We ran LAK on r2SCAN geometries on an O atom (bonded to 2 Ga and 2 Zn; 2.75 Å from the defect) at an O vacancy holding one H (charge +1; as H on metal; the missing O was bonded to 2 Ga and 1 Zn; nearest metals Ga at 1.8 Å, Zn at 2.2 Å, Ga at 2.8 Å, Ga at 3.1 Å and Ga at 3.3 Å) in amorphous Ga-Zn mixed oxide with a molar Ga-to-Zn ratio of 2:1 (remark: such values missed their lab check; a learned potential made the glass) and found that its NQCC C_Q for ¹⁷O is -2.31 MHz.
We ran LAK on r2SCAN geometries on an O atom (bonded to 3 In and 1 Zn; 3.39 Å from the defect) at interstitial H (charge +1; as a hydroxyl; nearest metals In at 2.8 Å, In at 2.8 Å, Ga at 2.8 Å, In at 2.9 Å and Ga at 2.9 Å) in low-density amorphous InGaZnO4 (4.75 g/cm³) (remark: such values missed their lab check; a learned potential made the glass; the sign means little, as η is near 1) and found that its NQCC C_Q for ¹⁷O is 1.62 MHz.
When an O atom (bonded to 2 In and 2 Zn at 1.90 to 2.25 Å) in non-crystalline In–Ga–Zn oxide with [In]:[Ga]:[Zn] = 2:1:3 (quenched, defect-free, sample ID 1) is calculated with r2SCAN (remark: such values missed their lab check; a learned potential made the glass), the NQCC C_Q for ¹⁷O is 1.32 MHz and the EFG asymmetry parameter η is 0.71.
When an O atom (bonded to 1 Ga and 2 Zn; 3.76 Å from the defect) at interstitial H (charge +1; as a hydroxyl; nearest metals Zn at 2.4 Å, In at 2.4 Å, Zn at 2.6 Å, Ga at 2.7 Å and Zn at 2.9 Å) in non-crystalline In–Ga–Zn oxide with [In]:[Ga]:[Zn] = 2:2:1 is calculated with r2SCAN (remark: such values missed their lab check; a learned potential made the glass), the NQCC C_Q for ¹⁷O is 3.14 MHz and the EFG asymmetry parameter η is 0.66.
When an O atom (bonded to 3 In at 2.08 to 2.17 Å) (the higher in coupling of 2 such) in non-crystalline In–Ga–Zn oxide with [In]:[Ga]:[Zn] = 10:1:1 (quenched, defect-free, sample ID 4) is calculated with r2SCAN (remark: such values missed their lab check; a learned potential made the glass), the NQCC C_Q for ¹⁷O is 5.22 MHz and the EFG asymmetry parameter η is 0.54.
We ran r2SCAN on an O atom (bonded to 1 In, 1 Ga and 1 Zn; 2.00 Å from the defect) at interstitial H (charge -1; as a hydroxyl; nearest metals Zn at 2.5 Å, Ga at 2.9 Å, In at 2.9 Å, Ga at 2.9 Å and In at 3.0 Å) in amorphous In-Ga-Zn oxide (In:Ga:Zn = 3:1:2) (remark: such values missed their lab check; a learned potential made the glass; it may ionize in a larger cell; metals trap two of the electrons, and in HSE06 such forms are almost never as stable as charge +1) and found that its NQCC C_Q for ¹⁷O is -4.38 MHz and its EFG asymmetry parameter η is 0.86.
We ran r2SCAN on an O atom (bonded to 2 Ga and 1 Zn; 3.07 Å from the defect) (the lower in coupling of 2 such) at an O vacancy holding one H (charge +1; as H on metal; the missing O was bonded to 1 In and 2 Ga; nearest metals Ga at 1.8 Å, In at 2.2 Å, Ga at 2.9 Å, Ga at 3.4 Å and Ga at 3.6 Å) in non-crystalline In–Ga–Zn oxide with [In]:[Ga]:[Zn] = 2:3:1 (remark: such values missed their lab check; a learned potential made the glass; includes a lasting rearrangement of the glass; the sign means little, as η is near 1) and found that its NQCC C_Q for ¹⁷O is 4.91 MHz and its EFG asymmetry parameter η is 0.91.
We ran HSE06 on r2SCAN geometries on an O atom (bonded to 1 In and 2 Ga; 2.73 Å from the defect) at an O vacancy (charge +2; the missing O was bonded to 3 In and 1 Ga; nearest metals Ga at 2.0 Å, In at 2.3 Å, In at 2.5 Å, In at 2.7 Å and In at 3.3 Å) in amorphous In-Ga mixed oxide with a molar In-to-Ga ratio of 1:1 (remark: such values missed their lab check; a learned potential made the glass) and found that its NQCC C_Q for ¹⁷O is 4.19 MHz.